DFT-r2SCAN predicts that trigonal BaCa2MgSi2O8 in P-3, trigonal has a formation energy of -3.3 eV per atom.

DFT-r2SCAN predicts that LaEu4O5 in I4/mmm has a formation energy of -3.0 eV per atom.